First-principles data

BaPbS2 (P21/c) was studied in hybrid DFT (HSE06), where its theoretical bandgap energy equals 2.23 eV.
Si14V5 (C2) was studied in DFT (r2SCAN), where its theoretical bandgap energy equals 0.00 eV.
Within r2SCAN+rVV10, FHSeSi (Pm) is found to have a theoretical bandgap energy of 3.72 eV.
Within hybrid DFT (HSE06), Cr23O72Ru (Pm) is found to have a theoretical bandgap energy of 2.15 eV.
stannite CdCu2SnTe4 was studied in hybrid DFT (HSE06), where its theoretical bandgap energy equals 0.69 eV.
PtMo2O8 (Pnnm) was studied in hybrid DFT (HSE06), where its theoretical bandgap energy equals 3.51 eV.
NbO12WY5 (C2) was studied in G0W0 with spin-orbit coupling, where its theoretical bandgap energy equals 2.86 eV.
Within DFT (r2SCAN), ordered BaZr0.25Ti0.75O3 (I4mm) is found to have a theoretical bandgap energy of 2.47 eV.
Within DFT (r2SCAN), NaCu3Ti4O12 (Cmmm) is found to have a theoretical bandgap energy of 0.00 eV.
CrInNbO7 (P-3) was studied in DD-r2SCANH with spin-orbit coupling, where its theoretical bandgap energy equals 4.30 eV.
Within GW (G₀W₀@r2SCAN), In4S3 (Pnnm) (start: r²SCAN) is found to have a theoretical bandgap energy of 1.34 eV.
F4Li2Mg (P4122) was studied in hybrid DFT (HSE06), where its theoretical bandgap energy equals 10.12 eV.
BaFH3Mg (Pnma) was studied in r2SCAN0, where its theoretical bandgap energy equals 5.24 eV.
Within hybrid DFT (HSE06), Mg5O15Sb4 (P1) is found to have a theoretical bandgap energy of 2.81 eV.
Within hybrid DFT (HSE06), ordered BaMg0.5Zn0.5AsF (P-4m2) is found to have a theoretical bandgap energy of 1.96 eV.
BaGeSi5N8 (Pmn21) was studied in hybrid DFT (HSE06), where its theoretical bandgap energy equals 4.61 eV.